According to r²SCAN+rVV10, Mg₄MnSe₅ (Cm, No. 8) has an average atomic basin volume of magnesium from Bader analysis of 6.8 Å^3, an average atomic basin volume of manganese from Bader analysis of 15.5 Å^3 and an average atomic basin volume of selenium from Bader analysis of 43.1 Å^3.
At the r²SCAN+rVV10 level, C₁₂H₁₈N₈O₆ (P-1, No. 2) shows an average atomic basin volume of carbon from Bader analysis of 8.3 Å^3, an average atomic basin volume of hydrogen from Bader analysis of 4.9 Å^3, an average atomic basin volume of oxygen from Bader analysis of 16.0 Å^3 and an average atomic basin volume of nitrogen from Bader analysis of 11.8 Å^3.